Formula  Symmetry  Functional  V/N [Å3/atom]
PdGaF₇  C2, no. 5  r2SCAN+rVV10  11.6